AgPtCuAl₅ (P4mm)
functional: r²SCAN
a-axis length: 2.829 Å
c: 14.99 Å
ρ_calc: 6.941 g cm⁻³
mean NN distance: 2.674 Å
shortest bond length from Pt to its first coordination sphere: 2.646 Å
largest Pt–ligand distance in the first coordination shell: 2.829 Å

Cu4PbSiS4Se2 (Cm), -2.4% biaxial strain in the (001) plane
functional: r²SCAN
a-axis length: 6.487 Å
cell length b: 11.31 Å
c: 6.748 Å
ρ_calc: 5.432 g cm⁻³
mean NN distance: 2.249 Å
shortest bond length from S to its first coordination sphere: 2.145 Å

Cr4BC (I422)
functional: r²SCAN
a-axis length: 5.030 Å
c: 4.264 Å
ρ_calc: 7.104 g cm⁻³
mean NN distance: 2.147 Å
shortest bond length from Cr to its first coordination sphere: 2.154 Å
largest Cr–ligand distance in the first coordination shell: 2.720 Å

ScHfAu₄Si₂ (Amm2)
functional: r²SCAN
a-axis length: 6.985 Å
cell length b: 4.027 Å
c: 9.916 Å
ρ_calc: 12.71 g cm⁻³
mean NN distance: 2.606 Å
shortest bond length from Si to its first coordination sphere: 2.533 Å

YZnAl (P63/mmc), -3.6% biaxial strain in the (0001) plane
functional: r²SCAN
a-axis length: 4.266 Å
c: 7.597 Å
ρ_calc: 5.027 g cm⁻³
mean NN distance: 2.679 Å
shortest bond length from Al to its first coordination sphere: 2.463 Å
largest Al–ligand distance in the first coordination shell: 2.463 Å

B₄N₂PSb (Cm), -2% biaxial strain parallel to (100)
functional: r²SCAN+rVV10
a-axis length: 13.62 Å
cell length b: 2.610 Å
c: 5.240 Å
ρ_calc: 4.184 g cm⁻³
mean NN distance: 1.628 Å
shortest bond length from B to its first coordination sphere: 1.409 Å

WAlO₄ (Immm), P = 5 GPa
functional: r²SCAN
remark: doubtful: the cells may differ in a second way, such as a distortion that only some of them made, so their differences needn't come from the stated change
a-axis length: 6.326 Å
cell length b: 6.524 Å
c: 11.59 Å
mean NN distance: 1.892 Å
shortest bond length from W to its first coordination sphere: 1.861 Å
largest W–ligand distance in the first coordination shell: 1.993 Å

β-dichromium nitride (P3̄1m)
functional: r²SCAN
a-axis length: 4.763 Å
c: 4.383 Å
ρ_calc: 6.827 g cm⁻³
mean NN distance: 1.914 Å
shortest bond length from Cr to its first coordination sphere: 1.908 Å
largest Cr–ligand distance in the first coordination shell: 1.936 Å
measured: a = 4.76, c = 4.438 Å (hexagonal), density = 6.51 g/cm³ (X-ray density)

Hf2Ga3 (Cmcm), -0.75% uniaxial strain along [010]
functional: GGA-PBEsol
a-axis length: 3.347 Å
cell length b: 25.00 Å
c: 4.159 Å
ρ_calc: 10.81 g cm⁻³
mean NN distance: 2.600 Å
shortest bond length from Hf to its first coordination sphere: 2.770 Å

scheelite-type calcium molybdate (I4₁/a)
functional: HSE
a-axis length: 5.247 Å
c: 11.46 Å
ρ_calc: 4.210 g cm⁻³
mean NN distance: 1.881 Å
measured: a = 5.23, c = 11.44 Å, density = 4.255 g/cm³ (single crystal, 298 K)

Ag₃P₁₁ (Cm), +1% biaxial strain parallel to (100)
functional: r²SCAN
a-axis length: 13.02 Å
cell length b: 7.650 Å
c: 6.691 Å
ρ_calc: 3.799 g cm⁻³
mean NN distance: 2.259 Å
shortest bond length from P to its first coordination sphere: 2.183 Å
measured: unstrained Ag3P11 (monoclinic, Cm): density = 3.88 g/cm³ (X-ray density, X-ray diffraction)

BaRh₃Zn₂ (P6/mmm), -3.6% biaxial strain parallel to (0001)
functional: r²SCAN
a-axis length: 5.422 Å
c: 4.066 Å
ρ_calc: 9.254 g cm⁻³
mean NN distance: 2.660 Å
shortest bond length from Ba to its first coordination sphere: 3.130 Å
largest Ba–ligand distance in the first coordination shell: 3.388 Å